| Formula | Symmetry | Case | Functional | Result |
|---|---|---|---|---|
| Ni3Sb | Pm-3m | - | DFT-PBEsol | electronic density of states near the Fermi level (within about 0.2 eV) 0.890 states/eV per atom; average band velocity magnitude at EF 2.741 10⁵ m/s; orientationally averaged unscreened plasma frequency 4.167 eV; ρ0λ averaged over transport directions 8.471 10⁻¹⁶ Ω m² |
| Ir3W | Pm-3m | - | hybrid DFT (HSE06) | electronic density of states near the Fermi level (within about 0.2 eV) 0.525 states/eV per atom; average band velocity magnitude at EF 5.512 10⁵ m/s |
| Fe3GaAl2 | P4/mmm | -3.6% biaxial strain in the (001) plane | v2-sregTM | electronic density of states near the Fermi level (within about 0.2 eV) 0.904 states/eV per atom; spin polarisation near the Fermi level -73.83 %; maximum local spin moment 0.837 Bohr magnetons |
| In3HfY2 | P4/mmm | in the Sc2HfIn3 lattice | WC | electronic density of states near the Fermi level (within about 0.2 eV) 0.812 states/eV per atom |
| Nb3TaC2N2 | P-6m2 | - | PBEsol+SOC | electronic density of states near the Fermi level (within about 0.2 eV) 0.414 states/eV per atom |
| In2Pt2CdMg | P-4m2 | biaxial ε∥ = -1%, (001) plane | DFT (r2SCAN) | electronic density of states near the Fermi level (within about 0.2 eV) 0.393 states/eV per atom; avg. in-plane stress (+ = tension) -1.130 GPa |
| TiSc2N3 | P-3m1 | in the Sc2HfN3 lattice | PBEsol+SOC | electronic density of states near the Fermi level (within about 0.2 eV) 0.261 states/eV per atom |
| CuTaSi2 | P4/nmm | in the HfCuSi2 lattice | MS-B86bl | electronic density of states near the Fermi level (within about 0.2 eV) 0.215 states/eV per atom |
| HfTi3Mo2Pt2 | I4mm | -1.2% biaxial strain in the (110) plane | vdW-DF2 | electronic density of states near the Fermi level (within about 0.2 eV) 0.699 states/eV per atom; total energy per atom referenced to zero strain 4.152 meV atom⁻¹; avg. in-plane stress (+ = tension) -2.969 GPa |
| Si2CGe | Pmn2_1 | uniaxially strained by -1.2% along [010] | BEEF-vdW | electronic density of states near the Fermi level (within about 0.2 eV) 0.177 states/eV per atom |
| Gd2MnCo2 | Immm | - | LDA+U | electronic density of states near the Fermi level (within about 0.2 eV) 1.169 states/eV per atom; spin polarisation near the Fermi level 22.89 %; maximum local spin moment 7.033 Bohr magnetons |
| GaCuSe2 | P3m1 | in the CuInSe2 lattice | HLE17 | electronic density of states near the Fermi level (within about 0.2 eV) 0.182 states/eV per atom |
| InZnTi4O2 | P-6m2 | biaxial ε∥ = +1.2%, (10-10) plane | DFT (r2SCAN) | electronic density of states near the Fermi level (within about 0.2 eV) 0.683 states/eV per atom; total energy per atom referenced to zero strain 3.296 meV atom⁻¹; avg. in-plane stress (+ = tension) 3.203 GPa |
| ZrTi2HfN4 | P3m1 | in the HfTi2MoN4 lattice | HISS | electronic density of states near the Fermi level (within about 0.2 eV) 0.258 states/eV per atom |
| rutile IrO2 | - | uniaxially strained by -2% along [110] | DFT (r2SCAN) | electronic density of states near the Fermi level (within about 0.2 eV) 0.467 states/eV per atom; orientationally averaged unscreened plasma frequency 3.900 eV; ρ0λ averaged over transport directions 12.12 10⁻¹⁶ Ω m²; total energy per atom referenced to zero strain 6.543 meV atom⁻¹; uniaxial tensile stress (negative in compression) -10.16 GPa |
| VTiC2 | P-6m2 | - | DFT-PBEsol | electronic density of states near the Fermi level (within about 0.2 eV) 0.350 states/eV per atom; average band velocity magnitude at EF 4.334 10⁵ m/s; shear modulus (VRH average) 82.87 GPa; isotropic Young's modulus in the Voigt–Reuss–Hill (VRH) scheme 222.2 GPa; Hill-averaged Poisson ratio 0.341 |